Computed values

formula  space group  method  result  expt.
monoclinic ordered SnTe<sub>0.25</sub>S<sub>0.75</sub>  Pm  r²SCAN and r²SCAN+rVV10  refractive index with the optical electric field at polar angle 12° from the z-axis and azimuthal angle 0° from the x-axis 3.775; refractive index with the optical electric field at polar angle 78° from the z-axis and azimuthal angle 180° from the x-axis 3.856; refractive index n<sub>b</sub> (E ∥ b) 4.073  -
orthorhombic NaP  P2<sub>1</sub>2<sub>1</sub>2<sub>1</sub>  r2SCAN meta-GGA  index of refraction for a-polarized light 3.005; refractive index n<sub>b</sub> (E ∥ b) 2.453; n (E ∥ c) 2.439  -
rhombohedral SrLa<sub>2</sub>ZrO<sub>6</sub>  R3  r2SCAN meta-GGA  ordinary refractive index 2.039; n (E ∥ c) 1.981  -
orthorhombic KAs  P2<sub>1</sub>2<sub>1</sub>2<sub>1</sub>  r2SCAN meta-GGA  index of refraction for a-polarized light 3.021; refractive index n<sub>b</sub> (E ∥ b) 2.293; n (E ∥ c) 2.277  -
orthorhombic Pb<sub>4</sub>SeBr<sub>6</sub>  Imm2  r2SCAN meta-GGA  index of refraction for a-polarized light 2.550; refractive index n<sub>b</sub> (E ∥ b) 2.453; n (E ∥ c) 2.438  -
orthorhombic ScInTe<sub>3</sub>  Cmc2<sub>1</sub>  r²SCAN and r²SCAN+rVV10  index of refraction for a-polarized light 3.184; refractive index n<sub>b</sub> (E ∥ b) 2.746; n (E ∥ c) 3.364  -
alpha-HgS  -  r²SCAN and r²SCAN+rVV10  ordinary refractive index 2.659; n (E ∥ c) 2.965  refractive index = 2.905 (cinnabar, at 598.5 nm, in the basal plane), refractive index = 3.201 (red, trigonal, along c)
triclinic ZnInF<sub>4</sub>  P1  r2SCAN meta-GGA  refractive index with the optical electric field at polar angle 26° from the z-axis and azimuthal angle −57° from the x-axis 1.701; refractive index with the optical electric field at polar angle 65° from the z-axis and azimuthal angle 144° from the x-axis 1.743; refractive index with the optical electric field at polar angle 82° from the z-axis and azimuthal angle 50° from the x-axis 1.905  -
monoclinic Cd<sub>3</sub>Te<sub>2</sub>Se  Cc  r2SCAN meta-GGA  refractive index n<sub>b</sub> (E ∥ b) 2.687; refractive index with the optical electric field at polar angle 48° from the z-axis and azimuthal angle 0° from the x-axis 2.690; refractive index with the optical electric field at polar angle 42° from the z-axis and azimuthal angle 180° from the x-axis 2.695  -
orthorhombic CdZnTeSe  I2<sub>1</sub>2<sub>1</sub>2<sub>1</sub>  r²SCAN and r²SCAN+rVV10  index of refraction for a-polarized light 2.685; refractive index n<sub>b</sub> (E ∥ b) 2.694; n (E ∥ c) 2.665  -
InAlS3  Cmc21  r2SCAN meta-GGA  index of refraction for a-polarized light 2.468; refractive index n<sub>b</sub> (E ∥ b) 2.226; n (E ∥ c) 2.633  -
YBiO2S  P3m1  r2SCAN meta-GGA  ordinary refractive index 2.557; n (E ∥ c) 2.573  -
tetragonal BeSiSb<sub>2</sub>  I-42d  r²SCAN and r²SCAN+rVV10  ordinary refractive index 3.487; n (E ∥ c) 3.472  -
V2MoO8  Cm  r2SCAN meta-GGA  refractive index with the optical electric field at polar angle 4° from the z-axis and azimuthal angle 0° from the x-axis 1.983; refractive index n<sub>b</sub> (E ∥ b) 2.543; refractive index with the optical electric field at polar angle 86° from the z-axis and azimuthal angle 180° from the x-axis 2.608  -
laffittite (AgHgAsS<sub>3</sub>)  -  r2SCAN meta-GGA  refractive index with the optical electric field at polar angle 45° from the z-axis and azimuthal angle 0° from the x-axis 2.703; refractive index with the optical electric field at polar angle 45° from the z-axis and azimuthal angle 180° from the x-axis 2.904; refractive index n<sub>b</sub> (E ∥ b) 2.963  -
orthorhombic BaSi<sub>2</sub>O<sub>2</sub>N<sub>2</sub>  Cmc2<sub>1</sub>  r2SCAN meta-GGA  index of refraction for a-polarized light 1.876; refractive index n<sub>b</sub> (E ∥ b) 1.882; n (E ∥ c) 1.925  -
tetragonal BiCu<sub>2</sub>GaSe<sub>4</sub>  I-42m  r²SCAN and r²SCAN+rVV10  ordinary refractive index 3.335; n (E ∥ c) 3.126  -
monoclinic Ag<sub>2</sub>Ga<sub>2</sub>TeSe<sub>3</sub>  C2  r2SCAN meta-GGA  refractive index with the optical electric field at polar angle 81° from the z-axis and azimuthal angle 180° from the x-axis 2.860; refractive index n<sub>b</sub> (E ∥ b) 2.881; refractive index with the optical electric field at polar angle 9° from the z-axis and azimuthal angle 0° from the x-axis 2.903  -
orthorhombic BaTiO<sub>3</sub>  Amm2  r2SCAN meta-GGA  index of refraction for a-polarized light 2.364; refractive index n<sub>b</sub> (E ∥ b) 2.315; n (E ∥ c) 2.220  refractive index = 2.395 (orthorhombic, at 589 nm, least principal value)
monoclinic BeSnAsP  Cc  r2SCAN meta-GGA  refractive index with the optical electric field at polar angle 20° from the z-axis and azimuthal angle 180° from the x-axis 3.178; refractive index n<sub>b</sub> (E ∥ b) 3.296; refractive index with the optical electric field at polar angle 70° from the z-axis and azimuthal angle 0° from the x-axis 3.309  -
triclinic ordered Ge<sub>0.3125</sub>Si<sub>0.6875</sub>  P1  r2SCAN meta-GGA  refractive index with the optical electric field at polar angle 76° from the z-axis and azimuthal angle 127° from the x-axis 3.548; refractive index with the optical electric field at polar angle 70° from the z-axis and azimuthal angle 32° from the x-axis 3.549; refractive index with the optical electric field at polar angle 25° from the z-axis and azimuthal angle −109° from the x-axis 3.555  -
Cd4ZnSe5  R3m  r2SCAN meta-GGA  ordinary refractive index 2.557; n (E ∥ c) 2.565  -
triclinic Ag<sub>2</sub>CdZn<sub>3</sub>Ga<sub>2</sub>S<sub>8</sub>  P1  r2SCAN meta-GGA  refractive index with the optical electric field at polar angle 76° from the z-axis and azimuthal angle 89° from the x-axis 2.382; refractive index with the optical electric field at polar angle 16° from the z-axis and azimuthal angle −63° from the x-axis 2.391; refractive index with the optical electric field at polar angle 83° from the z-axis and azimuthal angle −179° from the x-axis 2.413  -
YSiBO5  P31  r2SCAN meta-GGA  ordinary refractive index 1.784; n (E ∥ c) 1.802  -
BaZnSnS4  Fdd2  r2SCAN meta-GGA  index of refraction for a-polarized light 2.232; refractive index n<sub>b</sub> (E ∥ b) 2.101; n (E ∥ c) 2.315  -
monoclinic MgAl<sub>6</sub>O<sub>10</sub>  Cm  r2SCAN meta-GGA  refractive index with the optical electric field at polar angle 34° from the z-axis and azimuthal angle 0° from the x-axis 1.717; refractive index with the optical electric field at polar angle 56° from the z-axis and azimuthal angle 180° from the x-axis 1.719; refractive index n<sub>b</sub> (E ∥ b) 1.720  MgAl6O10 (spinel, Fd-3m): refractive index = 1.7266 (at 589 nm, synthetic, MgO.3Al2O3)
monoclinic BaZrGe<sub>2</sub>O<sub>7</sub>  C2  r2SCAN meta-GGA  refractive index with the optical electric field at polar angle 25° from the z-axis and azimuthal angle 180° from the x-axis 1.856; refractive index n<sub>b</sub> (E ∥ b) 1.876; refractive index with the optical electric field at polar angle 65° from the z-axis and azimuthal angle 0° from the x-axis 1.912  -
hexagonal TeO<sub>3</sub>  P6<sub>3</sub>22  r2SCAN meta-GGA  ordinary refractive index 2.207; n (E ∥ c) 2.259  -
tetragonal ordered MgTe<sub>0.2</sub>Se<sub>0.8</sub>  I-4m2  r2SCAN meta-GGA  ordinary refractive index 2.103; n (E ∥ c) 2.104  -
BeCN2  Cm  r²SCAN and r²SCAN+rVV10  refractive index with the optical electric field at polar angle 75° from the z-axis and azimuthal angle 0° from the x-axis 1.638; refractive index with the optical electric field at polar angle 15° from the z-axis and azimuthal angle 180° from the x-axis 2.127; refractive index n<sub>b</sub> (E ∥ b) 2.247  -
triclinic BaCu<sub>2</sub>SnSeS<sub>3</sub>  P1  r2SCAN meta-GGA  refractive index with the optical electric field at polar angle 69° from the z-axis and azimuthal angle −80° from the x-axis 2.338; refractive index with the optical electric field at polar angle 64° from the z-axis and azimuthal angle 180° from the x-axis 2.702; refractive index with the optical electric field at polar angle 34° from the z-axis and azimuthal angle 44° from the x-axis 2.890  -
tetragonal YScO<sub>2</sub>S  P4mm  r2SCAN meta-GGA  ordinary refractive index 2.140; n (E ∥ c) 2.123  -